{"compound": "AlGa3Sb2As2", "space_group": "Fmm2", "method": "PET-OMat-S (machine-learned potential)", "min. optical phonon freq. at Γ (imag. as negative) [1/cm]": 67.96}
{"compound": "intermetallic Sc2CrMn2Fe", "space_group": "C2/m", "method": "DFT (PBEsol)", "remark": "doubtful", "min. optical phonon freq. at Γ (imag. as negative) [1/cm]": 134.8}
{"compound": "Ge2BiSbSe5", "space_group": "Cm", "system": "+0.5% uniaxial strain along [100]", "method": "DFT (PBEsol)", "min. optical phonon freq. at Γ (imag. as negative) [1/cm]": -45.70}
{"compound": "W4S3Se5", "space_group": "P3m1", "method": "GFN1-xTB (tight binding)", "remark": "doubtful: it relaxed to a cell whose proportions differ from the given one's by over 8%", "min. optical phonon freq. at Γ (imag. as negative) [1/cm]": 15.64}
{"compound": "cadmium gallium telluride", "space_group": "P-42m", "method": "DFT (PBEsol)", "min. optical phonon freq. at Γ (imag. as negative) [1/cm]": 44.08}
{"compound": "CsLiZnSe2 (cesium lithium zinc selenide)", "space_group": "I-4m2", "method": "WC", "min. optical phonon freq. at Γ (imag. as negative) [1/cm]": 58.51}
{"compound": "Sc2HfRh2", "space_group": "P-3m1", "method": "DFT (PBEsol)", "min. optical phonon freq. at Γ (imag. as negative) [1/cm]": 126.7}
{"compound": "GaInB2P3Sb", "space_group": "Cm", "method": "MACE-MPA-0 (machine-learned potential)", "remark": "doubtful: it relaxed to a cell whose proportions differ from the given one's by over 8%", "min. optical phonon freq. at Γ (imag. as negative) [1/cm]": 47.35}
{"compound": "MoNb5C3N3", "space_group": "P3m1", "method": "DFT (PBEsol)", "min. optical phonon freq. at Γ (imag. as negative) [1/cm]": 79.25, "phonon resistivity ρ_ph perpendicular to c at room temperature [μΩ cm]": 21.39, "ρ_ph(300 K) along c [μΩ cm]": 66.77, "total EPC strength λ": 0.368, "electronic mean free path at room temperature [nm]": 6.247}
{"compound": "AlTiZnGa", "space_group": "Pmmm", "method": "HSEsol", "min. optical phonon freq. at Γ (imag. as negative) [1/cm]": 162.8}
{"compound": "tellurium dioxide", "space_group": "Fdd2", "system": "at 15 GPa", "method": "DFT (PBEsol)", "min. optical phonon freq. at Γ (imag. as negative) [1/cm]": 141.5}
{"compound": "InBiO4 (indium bismuth oxide)", "space_group": "P2/c", "method": "PET-OMAD-S (machine-learned potential)", "min. optical phonon freq. at Γ (imag. as negative) [1/cm]": 98.84}